Computed values

Crystal  Space group  Case  Functional  Remark  Result
La2O3  C2/m  neutral La vacancy, under -2.4% of biaxial strain in the (10-10) plane, 30-atom cell, O-rich  LDA  -  defect formation energy 3.6 eV
ramsdellite MnO₂(001) slab  -  4.6 Å film  PBEsol  not the ground state  surface energy 0.7 J/m2
Pt₄SSe₇  Pm  -  PBE+D3(BJ)  -  volume 20 Å³/atom
Mo3Al  Immm  (010) surface, 4.4 Å film  PBEsol  -  work function 4.8 eV
SnSi₇C₈  Cm  neutral vacancy on the Si sublattice (site 5 of 7), 32-atom cell, from the pure elements  LDA  doubtful: it includes the strain energy of another functional's geometry  defect formation energy 7.7 eV
Na5ReO6  C2/m  neutral Na vacancy (site 2 of 3), 36-atom cell, from the pure elements  PBE  doubtful: it includes the strain energy of another functional's geometry  defect formation energy 3.5 eV
Ni₂Cl₃Br  C2/m  2D form, 2 layers  r2SCAN+rVV10  -  ionization energy 6.9 eV
TaW  -  slab model of the (100) surface, about 11 Å thick, with Al for the outermost W  PBEsol  -  density of states within about 0.2 eV of the Fermi level 0.675 states/eV per atom
Li₄MoCrO₈  Amm2  Mg substituting for Li (site 1 of 3), 1 in 8  PBEsol  -  net spin moment of the cell 1 μB; largest spin moment on one atom 0.591 μB
BaNi2P2  I4/mmm  (101) surface, 11.3 Å film  MACE-MPA-0 (machine-learned potential)  -  surface energy 0.9 J/m2
Rb2S3  Cmc21  (100) surface, 15.1 Å film  PET-OMAD-S (machine-learned potential)  -  surface energy 0.2 J/m2
AuCuSn2  P-3m1  (11-20) surface, 8.5 Å film  PBEsol  -  density of states within about 0.2 eV of the Fermi level 0.465 states/eV per atom
Be₂Mg₂ZnO₅  Imm2  -  PBEsol  doubtful  hole mass (harmonic mean over directions) 2.117 m_e
TiGe  P63/mmc  (0001) surface, 15.2 Å film  PBE  -  density of states at the Fermi level 0.467 states/eV per atom
Bi₄Se₂S₃Te  Cm  -  LDA  doubtful: it includes the strain energy of another functional's geometry  energy of mixing from Bi4Se5Te and Bi4S5Te in the C2/m structure -0.105 meV/atom
skippenite (Bi2Se2Te)  R-3m  sheet, 2 layers  PBE+D3(BJ)  -  mean distance to the nearest neighbour 2.943 Å; height between the outermost atoms 16.98 Å; mean spacing of the layers 9.689 Å
2H-WTe₂  P6₃/mmc  2D form, 4 layers  rev-vdW-DF2  -  cleavage energy 0.4 J/m2
Al2PAs  P3m1  neutral As vacancy (site 2 of 2), 32-atom cell, from the pure elements  PBEsol  doubtful: it includes the strain energy of another functional's geometry  defect formation energy 3.9 eV
In₂AsSb(112̄0) slab  P3m1  8.9 Å film  r²SCAN  -  electron affinity 3.9 eV
Hf3ZrO4S2Te2  P1  -  LDA  -  hole mass (harmonic mean over directions) 0.550 m_e; energy of mixing from Zr2O2STe and Hf2O2STe in the P21 structure -0.108 meV/atom
Ag₄Te₃(101̄1) slab  R3̄m  7.2 Å film  PBE+D3(BJ)  doubtful: it includes the strain energy of another functional's geometry  surface energy 0.5 J/m2
In₂GaAlP₄(112̄0) slab  P3m1  6.1 Å film  PBE  -  ionization energy 5.6 eV
B20 NiSi  P213  (001) surface, 13.4 Å film  LDA  doubtful: it includes the strain energy of another functional's geometry  surface energy 1.1 J/m2
In₂GaAsSb₂(010) slab  Imm2  6.6 Å film  r²SCAN  -  surface energy 0.5 J/m2
CsKAgInCl₆  F4̄3m  -  r²SCAN  -  mean electron mass 0.30 m_e
In₂PN  P4̄m2  -  PET-OMAD-S (machine-learned potential)  -  volume 20 Å³/atom
C15 NbCr₂  Fd3̄m  Mn substituting for Cr, 1 in 16  PBE  doubtful  density of states within about 0.4 eV of the Fermi level 1.094 states/eV per atom
AlB₂N₂P  Imm2  neutral vacancy on the P sublattice, 30-atom cell, from the pure elements  MACE-MPA-0 (machine-learned potential)  -  defect formation energy 1.0 eV
NaSr2LaTi4O12  P-42m  neutral Na-on-Ti antisite, 40-atom cell  PBE  -  mean outward shift of the defect site's first shell of neighbours 0.168 Å; largest shift of a host atom 0.229 Å
SnZnSe₂  R3m  -  HSE03  -  theoretical band gap 0.7 eV
D03 Fe₃Ga(110) slab  -  8.0 Å film  r²SCAN  doubtful: it includes the strain energy of another functional's geometry  surface energy 1.8 J/m2
CaSb₂(100) slab  Cmcm  11.4 Å film  PBE  -  density of states within about 0.2 eV of the Fermi level 0.457 states/eV per atom